According to HSE, Tl$_2$AlF$_5$ (space group P4/mmm, no. 123) has a computed direct band gap of 4.24 eV.